Simulation summary

[LDA] Sr2Pd4As3Pb [P-4m2]: density of electronic states g(E) within roughly 0.2 eV on either side of the Fermi level = 0.565 states/eV per atom